Q: What does evGW@r2SCAN give for PbH4 [C2/c]?
A: The calculated E_g^dir is 7.704 eV.

Task: estimate the PBEsol result for SnZrO3 [Amm2] (+1% isotropic strain within the (010) plane).
Answer: calculated E_g^dir 2.381 eV

Q: What does r2SCAN+rVV10 give for Sr2TeCl2 [P-3m1] (on the lattice of Ca2TeCl2)?
A: The calculated E_g^dir is 3.731 eV.

Task: estimate the TASK result for Ga5Al3TeSe7 [P3m1] (at 6 GPa).
Answer: calculated E_g^dir 1.858 eV